Calculated properties

Ba2As5P (Cm); mBEEF; electron effective mass m* 0.42 mₑ
CsRbSn2Bi2 (Cm); r²SCAN; average distance between Cs and its 16 nearest neighbours 4.362 Å; average distance between Rb and its 16 nearest neighbours 4.360 Å
(101)-oriented tetragonal In5TiSc4 surface (P4/mmm, tetragonal), 9.3 Å thick layer; SOGGA; net magnetic moment μ 0.09 μB per atom
orthorhombic TaSbO5 (Pmc2_1, orthorhombic); PBEsol (remark: doubtful: a reported test of magnetic order or of stability may not show what is said of it); static dielectric constant 26.3
(110)-oriented cubic Al2CuCo surface (Fm-3m, cubic), 8.2 Å thick layer; HSE06; DOS near EF (about ±0.2 eV) 0.357 states/eV per atom
Al5NAs4 (Cm); HISS (remark: doubtful); electron effective mass m* 0.44 mₑ
monoclinic CoAc4Cl5 (C2/m, monoclinic); r²SCAN; cell length a 9.576 Å; unit cell dimension b 17.61 Å; lattice constant c 4.104 Å
orthorhombic AlGaMgO4 (Imma, orthorhombic); BLYP (remark: doubtful: it includes the strain energy of another functional's geometry); formation energy per atom -2.62 eV per atom